{"compound": "amorphous 3:2:1 indium-gallium-zinc oxide", "system": "O atom (bonded to 2 In and 1 Ga; 2.87 Å from the defect) at an O vacancy holding two H (charge +2; as one H on metal and a hydroxyl; the missing O was bonded to 2 In, 1 Ga and 1 Zn; nearest metals Zn at 1.8 Å, Ga at 1.9 Å, In at 2.8 Å, In at 2.8 Å and In at 3.2 Å)", "method": "HSE06 on r2SCAN geometries", "remark": "such values missed their lab check; a learned potential made the glass", "C_Q(¹⁷O) [MHz]": 3.50}
{"compound": "amorphous 2:3:1 indium-gallium-zinc oxide", "system": "O atom (bonded to 2 In and 1 Zn at 1.95 to 2.08 Å), pristine structure from quench run 7", "method": "DFT (r2SCAN)", "remark": "such values missed their lab check; a learned potential made the glass", "C_Q(¹⁷O) [MHz]": 5.32, "EFG asymmetry parameter η": 0.70}
{"compound": "amorphous indium zinc oxide with an atomic In:Zn ratio of 2:1", "system": "O atom (bonded to 2 In and 2 Zn; 3.91 Å from the defect) at interstitial H (charge -1; as a hydroxyl; nearest metals In at 2.2 Å, In at 2.5 Å, Zn at 2.5 Å, In at 2.9 Å and Zn at 3.2 Å)", "method": "HSE06 on r2SCAN geometries", "remark": "such values missed their lab check; a learned potential made the glass; it may ionize in a larger cell; metals trap two of the electrons, and in HSE06 such forms are almost never as stable as charge +1", "C_Q(¹⁷O) [MHz]": -1.22}
{"compound": "amorphous indium gallium oxide with an atomic In:Ga ratio of 1:2", "system": "O atom (bonded to 2 In and 2 Ga; 3.16 Å from the defect) at an O vacancy (charge 0; the missing O was bonded to 3 Ga; nearest metals Ga at 1.4 Å, Ga at 1.6 Å, Ga at 2.3 Å, In at 3.2 Å and In at 3.7 Å)", "method": "DFT (r2SCAN)", "remark": "such values missed their lab check; a learned potential made the glass; includes a lasting rearrangement of the glass", "C_Q(¹⁷O) [MHz]": 3.30, "EFG asymmetry parameter η": 0.52}
{"compound": "amorphous indium gallium oxide with an atomic In:Ga ratio of 2:1", "system": "O atom (bonded to 2 In and 1 Ga; to 3 In and 1 Ga without the defect; 3.68 Å from the defect) at an O vacancy holding two H (charge +2; as one H on metal and a hydroxyl; the missing O was bonded to 2 In and 1 Ga; nearest metals Ga at 1.9 Å, In at 2.2 Å, In at 2.2 Å, In at 3.4 Å and In at 3.7 Å)", "method": "HSE06 on r2SCAN geometries", "remark": "such values missed their lab check; a learned potential made the glass", "C_Q(¹⁷O) [MHz]": 4.53}
{"compound": "amorphous In-Ga-Zn oxide (In:Ga:Zn = 1:4:1)", "system": "O atom (bonded to 2 In and 2 Ga at 1.94 to 2.31 Å), defect-free, quenched sample 7", "method": "DFT (r2SCAN)", "remark": "such values missed their lab check; a learned potential made the glass", "C_Q(¹⁷O) [MHz]": 1.37, "EFG asymmetry parameter η": 0.39}
{"compound": "amorphous gallium zinc oxide with an atomic Ga:Zn ratio of 5:1", "system": "O atom (bonded to 3 Ga and 1 Zn; 3.95 Å from the defect) at an O vacancy (charge 0; the missing O was bonded to 3 Ga; nearest metals Ga at 1.5 Å, Ga at 1.6 Å, Ga at 2.3 Å, Ga at 3.4 Å and Ga at 3.4 Å)", "method": "DFT (r2SCAN)", "remark": "such values missed their lab check; a learned potential made the glass", "C_Q(¹⁷O) [MHz]": 3.53, "EFG asymmetry parameter η": 0.45}
{"compound": "amorphous gallium zinc oxide with an atomic Ga:Zn ratio of 1:1", "system": "O atom (bonded to 1 Ga and 3 Zn; 2.91 Å from the defect) at an O vacancy (charge 0; the missing O was bonded to 1 Ga and 3 Zn; nearest metals Zn at 1.6 Å, Ga at 1.6 Å, Zn at 1.8 Å, Ga at 3.0 Å and Zn at 3.0 Å)", "method": "DFT (r2SCAN)", "remark": "such values missed their lab check; a learned potential made the glass", "C_Q(¹⁷O) [MHz]": 2.41, "EFG asymmetry parameter η": 0.64}
{"compound": "amorphous indium zinc oxide with an atomic In:Zn ratio of 1:2", "system": "O atom (bonded to 2 In and 2 Zn at 1.97 to 2.27 Å), pristine structure from quench run 5", "method": "DFT (r2SCAN)", "remark": "such values missed their lab check; a learned potential made the glass", "C_Q(¹⁷O) [MHz]": 3.24, "EFG asymmetry parameter η": 0.47}
{"compound": "amorphous indium gallium oxide with an atomic In:Ga ratio of 3:1", "system": "O atom (bonded to 4 In; 2.80 Å from the defect) at an O vacancy holding two H (charge +2; as one H on metal and a hydroxyl; the missing O was bonded to 4 In; nearest metals In at 2.2 Å, In at 2.2 Å, In at 2.2 Å, In at 2.7 Å and In at 3.8 Å)", "method": "HSE06 on r2SCAN geometries", "remark": "such values missed their lab check; a learned potential made the glass", "C_Q(¹⁷O) [MHz]": 1.49}
{"compound": "amorphous gallium zinc oxide with an atomic Ga:Zn ratio of 1:2", "system": "O atom (bonded to 1 Ga and 2 Zn; to 1 Ga and 3 Zn without the defect; 3.77 Å from the defect) at an O vacancy with one H 3.8 Å away (charge -1; as H on metal; the missing O was bonded to 2 Ga and 1 Zn; the metals nearest to the vacant site are Zn at 1.7 Å, Ga at 1.8 Å, Zn at 2.1 Å, Zn at 2.4 Å and Zn at 2.8 Å)", "method": "LAK on r2SCAN geometries", "remark": "such values missed their lab check; a learned potential made the glass; metals trap two of the electrons, and in HSE06 such forms are almost never as stable as charge +1", "C_Q(¹⁷O) [MHz]": 3.41}
{"compound": "non-crystalline InGaZnO4 formed by cooling at 270 kelvin per picosecond", "system": "O atom (bonded to 1 In, 1 Ga and 1 Zn; 3.78 Å from the defect) at an O vacancy (charge +2; the missing O was bonded to 1 In and 2 Ga; nearest metals Ga at 2.0 Å, In at 2.1 Å, In at 2.8 Å, Ga at 3.0 Å and Ga at 3.1 Å)", "method": "DFT (r2SCAN)", "remark": "such values missed their lab check; a learned potential made the glass", "C_Q(¹⁷O) [MHz]": 5.83, "EFG asymmetry parameter η": 0.34}
{"compound": "amorphous 2:1:3 indium-gallium-zinc oxide", "system": "O atom (bonded to 1 In, 1 Ga and 2 Zn; 2.87 Å from the defect) at an O vacancy holding two H (charge 0; as two H on metals; the missing O was bonded to 3 In and 1 Zn; nearest metals In at 2.0 Å, Zn at 2.3 Å, In at 2.5 Å, In at 2.5 Å and Zn at 2.6 Å)", "method": "LAK on r2SCAN geometries", "remark": "such values missed their lab check; a learned potential made the glass", "C_Q(¹⁷O) [MHz]": -1.81}
{"compound": "amorphous indium gallium oxide with an atomic In:Ga ratio of 1:5", "system": "O atom (bonded to 3 Ga at 1.87 to 1.92 Å), pristine structure from quench run 7", "method": "HSE06 on r2SCAN geometries", "remark": "such values missed their lab check; a learned potential made the glass", "C_Q(¹⁷O) [MHz]": 5.82}
{"compound": "amorphous In-Zn oxide (In:Zn = 1:3)", "system": "O atom (bonded to 1 In and 3 Zn; 2.83 Å from the defect) at an O vacancy holding one H (charge +1; as H on metal; the missing O was bonded to 2 In and 2 Zn; nearest metals Zn at 1.9 Å, Zn at 2.2 Å, In at 2.4 Å, In at 2.4 Å and Zn at 3.1 Å)", "method": "DFT (r2SCAN)", "remark": "such values missed their lab check; a learned potential made the glass", "C_Q(¹⁷O) [MHz]": 1.80, "EFG asymmetry parameter η": 0.57}
{"compound": "amorphous indium zinc oxide with an atomic In:Zn ratio of 5:1", "system": "O atom (bonded to 2 In and 2 Zn at 2.00 to 2.27 Å), pristine structure from quench run 3", "method": "DFT (r2SCAN)", "remark": "such values missed their lab check; a learned potential made the glass", "C_Q(¹⁷O) [MHz]": 3.38, "EFG asymmetry parameter η": 0.17}
{"compound": "amorphous 2:1:2 indium-gallium-zinc oxide", "system": "O atom (of a hydroxyl; neighbours Zn at 1.98 Å (which has 4 O), In at 2.31 Å (5 O), In at 2.49 Å (5 O); H at 0.978 Å; 0.98 Å from the defect) at interstitial H (charge -1; as a hydroxyl; nearest metals Zn at 2.4 Å, In at 2.5 Å, Zn at 2.7 Å, In at 2.9 Å and In at 3.0 Å)", "method": "HSE06 on r2SCAN geometries", "remark": "such values missed their lab check; a learned potential made the glass; it may ionize in a larger cell; metals trap two of the electrons, and in HSE06 such forms are almost never as stable as charge +1", "C_Q(¹⁷O) [MHz]": -5.25, "EFG asymmetry parameter η": 0.20}
{"compound": "amorphous Ga2O3", "system": "O atom (bonded to 3 Ga; 3.35 Å from the defect) at an O vacancy (charge 0; the missing O was bonded to 3 Ga; nearest metals Ga at 1.4 Å, Ga at 1.5 Å, Ga at 2.8 Å, Ga at 3.2 Å and Ga at 3.3 Å)", "method": "HSE06 on r2SCAN geometries", "remark": "such values missed their lab check; a learned potential made the glass", "C_Q(¹⁷O) [MHz]": 4.36}
{"compound": "amorphous indium zinc oxide with an atomic In:Zn ratio of 1:1", "system": "O atom (bonded to 1 In and 3 Zn; 3.14 Å from the defect) at an O vacancy with one H 3.6 Å away (charge -1; as H on metal; the missing O was bonded to 1 In and 3 Zn; the metals nearest to the vacant site are In at 2.0 Å, Zn at 2.1 Å, In at 2.4 Å, In at 2.6 Å and Zn at 3.1 Å)", "method": "LAK on r2SCAN geometries", "remark": "such values missed their lab check; a learned potential made the glass; it may ionize in a larger cell; metals trap two of the electrons, and in HSE06 such forms are almost never as stable as charge +1", "C_Q(¹⁷O) [MHz]": -2.79}
{"compound": "amorphous gallium zinc oxide with an atomic Ga:Zn ratio of 2:1", "system": "O atom (bonded to 2 Ga and 1 Zn; 2.94 Å from the defect) at an O vacancy (charge 0; the missing O was bonded to 2 Ga and 1 Zn; nearest metals Ga at 1.5 Å, Ga at 1.6 Å, Zn at 2.4 Å, Zn at 3.1 Å and Ga at 3.2 Å)", "method": "LAK on r2SCAN geometries", "remark": "such values missed their lab check; a learned potential made the glass", "C_Q(¹⁷O) [MHz]": 4.41}
{"compound": "amorphous In-Ga-Zn oxide (In:Ga:Zn = 4:1:1)", "system": "O atom (neighbours Ga at 1.83 Å (which has 4 O), Zn at 1.95 Å (4 O), In at 2.08 Å (6 O); 1.52 Å from the defect) at an O vacancy (charge +2; the missing O was bonded to 2 In and 1 Ga; nearest metals Ga at 2.2 Å, In at 2.3 Å, In at 2.4 Å, Zn at 3.0 Å and In at 3.0 Å)", "method": "LAK on r2SCAN geometries", "remark": "such values missed their lab check; a learned potential made the glass; includes a lasting rearrangement of the glass", "C_Q(¹⁷O) [MHz]": 4.24, "EFG asymmetry parameter η": 0.33}
{"compound": "amorphous gallium zinc oxide with an atomic Ga:Zn ratio of 1:5", "system": "O atom (bonded to 2 Ga and 1 Zn; 3.04 Å from the defect) at interstitial H (charge -1; as a hydroxyl; nearest metals Ga at 2.4 Å, Zn at 2.4 Å, Zn at 2.8 Å, Zn at 3.0 Å and Zn at 3.1 Å)", "method": "DFT (r2SCAN)", "remark": "such values missed their lab check; a learned potential made the glass; metals trap two of the electrons, and in HSE06 such forms are almost never as stable as charge +1; includes a lasting rearrangement of the glass", "C_Q(¹⁷O) [MHz]": 4.42, "EFG asymmetry parameter η": 0.75}